First-principles data

PET-MAD, by classical dynamics predicts that Li2SO4 (I-42d) (element: Li, temperature: 600, vacancies: 2) has a log10 partial ionic conductivity of lithium at 600 K with 2% of Li sites unoccupied (MD with a universal ML force field, value or upper bound) of -0.38 S/cm and an activation energy for Li diffusion with 2% Li vacancies from MD with a universal potential of 0.59 eV.